Simulation summary

Crystal & Symmetry & Case & Functional & Remark & Result \\
\hline
ordered W$_{0.75}$Mo$_{0.25}$Mn$_2$ & P3m1 & - & OFR2 & - & E$_{form}$ -0.07 eV/atom \\
ordered GaTe$_{0.5}$S$_{0.5}$ & R3m & -3% [1-100] uniaxial strain, lateral dimensions fixed & PBEsol+D3 & - & calculated E$_g$^dir 0.401 eV \\
CrGeAl$_2$ & I4/mmm & at 15 GPa & PBEsol & - & ΔV/V -10.13 % \\
KNaSr$_2$Cl$_6$ & R3 & - & PET-OMAD-S (machine-learned potential) & without LO-TO splitting & highest phonon wavenumber at q = 0 (without LO–TO splitting) 224 cm⁻¹ \\
Mo$_3$SSe$_5$ & Cm & (001) biaxial strain, ε = +0.75% & r2SCAN+D3(BJ) & - & volume per atom 20.3 Å³ per atom \\
ordered W$_{0.5}$Mo$_{0.5}$Se$_2$ & Amm2 & - & SevenNet-0+D3(BJ) (machine-learned potential) & - & volume per atom 20.1 Å³ per atom \\
FeZn6 & Fm-3m & +3% biaxial strain in the (111) plane, other dimensions held & PBEsol & doubtful & maximum local spin moment 1.492 μB \\
BAl$_2$P$_2$As & P3m1 & - & PBEsol & - & stiffness matrix element C13 46.38 GPa; stiffness matrix element C33 232.7 GPa; stiffness matrix element C44 41.46 GPa; VRH Poisson's ratio 0.259; empirically estimated Vickers hardness 8.176 GPa; v$_L$ (polycrystal) 7.367 km/s \\
C$_3$H$_6$N$_8$ & P-1 & at 4 GPa & HSE06+D3(BJ) & - & calculated E$_g$ 5.16 eV \\
chalcopyrite-type CuPN$_2$ & - & (100) biaxial strain, ε = +0.8% & DD-PBE0 & - & calculated E$_g$ 3.20 eV \\
CaInCuS$_3$ & Cmcm & - & r2SCAN & doubtful & hole effective mass m$_h$* harmonically averaged over directions 1.712 m0 \\
MgZn$_4$S$_4$Te & I-4m2 & - & r2SCAN & - & E$_{form}$ -0.99 eV/atom \\